First-principles data

ordered Sn$_{0.1875}$Si$_{0.1875}$Ge$_{0.625}$ in Imm2, neutral antisite Ge on the Sn sublattice (next to 2 Ge and 2 Si), 32-atom supercell, elemental reference states by optB88-vdW (remark: doubtful: it includes the strain energy of another functional's geometry) => E$_f$ -0.1 eV
B2 WTa, neutral antisite Ta on the W sublattice, 32-atom cell, Ta-rich growth conditions by PBEsol (remark: doubtful: it includes the strain energy of another functional's geometry) => E$_f$ -0.1 eV
CuPt-ordered In$_{0.5}$Ga$_{0.5}$P in R3m, neutral vacant P site (next to 3 Ga and 1 In), 28-atom supercell, elemental reference states by SevenNet-l3i5 (machine-learned potential) => E$_f$ 2.6 eV
ordered LiCl$_{0.75}$Br$_{0.25}$ in C2/m, neutral interstitial Br, +3% equibiaxial strain in (001) ∥ cubic {311}, supercell size: 32 atoms, pure elemental reservoirs by optB88-vdW (remark: doubtful: it includes the strain energy of another functional's geometry) => E$_f$ 2.3 eV
ordered Sc$_{0.5}$In$_{0.5}$N in R-3m, neutral antisite Sc on the In sublattice, 32-atom supercell, elemental reference states by LDA (remark: doubtful: it includes the strain energy of another functional's geometry) => E$_f$ -4.3 eV
ZnInAlO4 in Imma, neutral In vacancy, 28-atom cell, from the pure elements by PBEsol => E$_f$ 7.8 eV
ordered In$_{0.25}$Ga$_{0.75}$Te in P3m1, neutral antisite Te on the In sublattice, 32-atom supercell, elemental reference states by PBE+D3(BJ) => E$_f$ 1.6 eV
ordered Hg$_{0.4}$Zn$_{0.6}$S in P1, neutral antisite Hg on the S sublattice (site 2 of 5), 30-atom supercell, elemental reference states by PBEsol => E$_f$ 4.0 eV